C (Fd-3m), Mg on C's site next to Si on C's site, charge +1, spin 1/2, about Cs symmetry, nucleus: C with 3 C at 1.52 to 1.54 Å and 1 Si at 1.82 Å, 3.0 Å from the atom with the most spin, mean of 2 alike
functional: r2SCAN on HSE06 geometries
remark: probably depends on the cell's size; in a test radical the isotropic part was over 25% off the all-electron value
isotropic ¹³C hyperfine coupling constant: 2.80 MHz
¹³C anisotropic hyperfine parameter b (A∥ = a + 2b): 2.58 MHz

4H-SiC, C_Si–Mg_Si center, 4H polytype, charge -1, spin 1/2, on the quasi-cubic site of Si and the quasi-cubic site of Si, about C1 symmetry, nucleus: C with 3 Si at 1.82 to 1.83 Å and 1 Mg at 2.08 Å, 3.42 Å from the atom with the most spin
functional: r2SCAN on HSE06 geometries
remark: rough, as it's sensitive to the k-mesh; in a test radical the isotropic part was over 25% off the all-electron value
isotropic ¹³C hyperfine coupling constant: 5.99 MHz
¹³C anisotropic hyperfine parameter b (A∥ = a + 2b): 3.06 MHz